PBE run on Cd3Al2O6 [R3m] (remark: doubtful) finished: electronic density of states near the Fermi level (within about 0.4 eV) = 0.051 states/eV per atom